Computed values

According to perturbation theory (r2SCAN), Sr3AsP2 in P-62m (temperature: 600, bands: hse06, carriers: holes, doping: 19) has an ε_∞ (AMSET input) of 6.8.

According to perturbation theory (r2SCAN), CoPSe in Pbca has an ε_∞ (AMSET input) of 18.6.

According to perturbation theory (r2SCAN), NbI2Cl2 in Immm (temperature: 900, bands: hse06, carriers: holes, doping: 19) has an ε_∞ (AMSET input) of 5.9.

At the perturbation theory (r2SCAN) level, Bi2Mg4O9 in P-3c1 shows an ε_∞ (AMSET input) of 4.4.

According to perturbation theory (r2SCAN), NaBiTe2 in R-3m has an ε_∞ (AMSET input) of 12.0.

At the perturbation theory (r2SCAN) level, Sc4Al4O11 in P1 shows an ε_∞ (AMSET input) of 5.1.

According to perturbation theory (r2SCAN), BeCdSi2As4 in I-4 has an ε_∞ (AMSET input) of 10.7.

According to perturbation theory (r2SCAN), chalcopyrite BeSnAs2 (temperature: 900, bands: hse06, carriers: holes, doping: 19) has an ε_∞ (AMSET input) of 11.4.

At the perturbation theory (r2SCAN) level, Rb2SiS3 in C2/m shows an ε_∞ (AMSET input) of 3.2.

At the perturbation theory (r2SCAN) level, Y3GaS6 in Cmc21 shows an ε_∞ (AMSET input) of 5.9.

According to perturbation theory (r2SCAN), CaIn2O4 in Fd-3m has an ε_∞ (AMSET input) of 3.7.

At the perturbation theory (r2SCAN) level, Cu3NbTe2Se2 in Cmm2 shows an ε_∞ (AMSET input) of 8.0.

At the perturbation theory (r2SCAN) level, CsPO3 in P21/c shows an ε_∞ (AMSET input) of 2.5.

At the perturbation theory (r2SCAN) level, TlGaTe2 in I4/mcm shows an ε_∞ (AMSET input) of 11.1.

At the perturbation theory (r2SCAN) level, Cu2ZnSiSe3S in Cm shows an ε_∞ (AMSET input) of 7.9.

At the perturbation theory (r2SCAN) level, Cu2GaAlTe4 in I-4 (temperature: 600, bands: hse06, carriers: electrons, doping: 19) shows an ε_∞ (AMSET input) of 10.0.

According to perturbation theory (r2SCAN), CdBe4Te5 in I-4 (temperature: 900, bands: hse06, carriers: electrons, doping: 19) has an ε_∞ (AMSET input) of 7.1.

At the perturbation theory (r2SCAN) level, Na2Ga2GeS6 in Fdd2 shows an ε_∞ (AMSET input) of 4.3.

At the perturbation theory (r2SCAN) level, MgTeO4 in P21/c (temperature: 900, bands: hse06, carriers: holes, doping: 19) shows an ε_∞ (AMSET input) of 3.7.

According to perturbation theory (r2SCAN), InTe in P63/mmc (temperature: 600, bands: hse06, carriers: holes, doping: 19) has an ε_∞ (AMSET input) of 8.3.

According to perturbation theory (r2SCAN), Mo2SeS3 in P3m1 has an ε_∞ (AMSET input) of 12.1.

At the perturbation theory (r2SCAN) level, CuAlTe2 in I-42d (temperature: 900, bands: hse06, carriers: electrons, doping: 19) shows an ε_∞ (AMSET input) of 8.6.

At the perturbation theory (r2SCAN) level, Ga4SiSb2Te in I-42m shows an ε_∞ (AMSET input) of 13.5.

At the perturbation theory (r2SCAN+U) level, Pb5Ti5O14 in P1 shows an ε_∞ (AMSET input) of 7.2.